First-principles data

* crystalline Pd on amorphous ZrO2 with 2 O/nm² between them: r2SCAN (remark: a learned potential made the glass; this method failed its lab check) effective work function 5.496 eV
* hexagonal WC(11-20) with a trigonal GeO2(10-10) overlayer: r2SCAN+rVV10 (remark: this method missed its lab check) out-of-plane electronic dielectric constant of the film 3.00
* β-(AlxIn1−x)2O3 (x = 0.75)–β-Ga2O3 heterointerface on a (−201) β-Ga2O3 substrate: a dielectric-dependent hybrid + SOC CBM of β-Ga2O3 relative to β-Al1.5In0.5O3 -1.009 eV, calculated band gap Eg of β-Al1.5In0.5O3 6.107 eV, calculated band gap Eg of β-Ga2O3 5.050 eV
* Ni(111) in contact with Al2O3(100) (β-gallia structure): r2SCAN+rVV10 equilibrium interfacial distance d0 2.30 Å
* In0.1875Al0.0625Ga0.75As–Al0.0625Ga0.9375As0.75P0.25 heterointerface on a (001) GaAs substrate: HSE06 + SOC CBM of Al0.0625Ga0.9375As0.75P0.25 relative to In0.1875Al0.0625Ga0.75As 0.293 eV, VBM of In0.1875Al0.0625Ga0.75As relative to Al0.0625Ga0.9375As0.75P0.25 0.153 eV, calculated band gap Eg of In0.1875Al0.0625Ga0.75As 1.122 eV, calculated band gap Eg of Al0.0625Ga0.9375As0.75P0.25 1.568 eV
* NiCl2O8 (2L): r2SCAN+rVV10 ideal work of separation 0.187 J m-2, shear stiffness 58.1 GPa/nm, van der Waals gap (nucleus to nucleus) 0.763 Å
* chalcopyrite AgAlTe2(101) with an orthorhombic Nb2C(100) overlayer: r2SCAN+rVV10 (remark: this method failed a lab check: work of separation) work of separation W_sep 2.30 J m-2
* AlxGa1−xN (x = 0.5)–AlxGa1−xN (x = 0.625) heterointerface on a (0001) Al0.9375Ga0.0625N substrate: HSE06 + SOC (remark: this method failed a lab check: barrier for holes) VBM of Al0.5Ga0.5N relative to Al0.625Ga0.375N 0.143 eV
* SnSe(100) [Pnma]/trigonal CaIr2P2(10-10) heterojunction: r2SCAN+rVV10 with HSE06 band edges VBM of SnSe relative to CaIr2P2 -0.63 eV, CBM of SnSe relative to CaIr2P2 -0.32 eV
* monoclinic Zn2V2O7(110) with a tetragonal ZrSiSe(001) overlayer: r2SCAN+rVV10 shortest film–substrate distance 2.99 Å, interface dipole Δ -0.36 eV
* 4H-SiC channel with an a-Si0.6Al0.4O1.54N0.17 dielectric: r2SCAN with hybrid band edges (remark: a learned potential made the glass) valence band offset (VBO, barrier for holes from 4H-SiC into Si0.6Al0.4O1.54N0.17) 2.618 eV
* tetragonal Mo2N(101) with a polar orthorhombic ZrO2(210) overlayer, which rearranged: r2SCAN+rVV10 (remark: this method missed its lab check) film material's bulk static relative permittivity normal to the interface 22.7, electronic contribution to the film material's bulk dielectric constant along the normal 5.02
* Sb(0001) in contact with MgWO4(−111) (wolframite type): r2SCAN+rVV10 equilibrium interfacial distance d0 2.35 Å
* PbHfO3–SrHfO3 heterointerface on a (001) SrHfO3 substrate: a dielectric-dependent hybrid + SOC (remark: this method failed a lab check: barrier for electrons) CBM of SrHfO3 relative to PbHfO3 1.600 eV
* PtAl2 on top of InAlAs2(110): r2SCAN interfacial energy 0.77 J m-2
* P-3m1 ZrTe2(0001) on I41/amd YPO4(100): r2SCAN+rVV10 shortest film–substrate distance 3.11 Å, interface dipole Δ -0.02 eV
* cubic In2O3(100) with a hexagonal Ta5N6(10-10) overlayer: r2SCAN+rVV10 shortest film–substrate distance 1.94 Å
* 1L-MoSe2 channel with an a-Hf0.7Ge0.3O2 dielectric: r2SCAN with hybrid band edges (remark: a learned potential made the glass; this method failed its lab check) conduction band offset (CBO, Hf0.7Ge0.3O2 minus MoSe2) 1.415 eV, valence band offset (VBO, barrier for holes from MoSe2 into Hf0.7Ge0.3O2) 2.844 eV
* cubic SiC2N4(100) with a tetragonal TeO2(101) overlayer: r2SCAN+rVV10 shortest film–substrate distance 1.63 Å
* 1L-MoSSe (Se side down) in contact with RuAl(110): r2SCAN+rVV10 ideal work of separation (unrelaxed) 1.247 J m-2, monolayer–substrate separation 2.511 Å, work function Φ of the contact 4.834 eV, vacuum level shift on adding the 2D layer 0.396 eV
* InAs0.0625Sb0.9375/Cd0.9375Mg0.0625Te on InSb(110): HSE06 + SOC (remark: a layer has next to no gap; this method failed a lab check: barrier for electrons) CBM of Cd0.9375Mg0.0625Te relative to InAs0.0625Sb0.9375 0.659 eV
* GeH/MgPSe3 van der Waals heterostructure: r2SCAN+rVV10 with HSE06 band edges CBM of GeH relative to MgPSe3 0.394 eV
* Mg5Ga2 on Si(001): r2SCAN interfacial energy 0.81 J m-2
* HfCo2 on 3C-SiC(001): r2SCAN interfacial energy 1.72 J m-2